## amorphous In-Zn oxide (In:Zn = 5:1), O atom (bonded to 4 In; 3.65 Å from the defect) at interstitial H (charge +1; as a hydroxyl; nearest metals In at 2.4 Å, In at 2.5 Å, In at 2.6 Å, In at 2.8 Å and In at 3.3 Å)
HSE06 on r²SCAN geometries results
remark: such values missed their lab check; a learned potential made the glass
quadrupole coupling C_Q of ¹⁷O: -3.11 MHz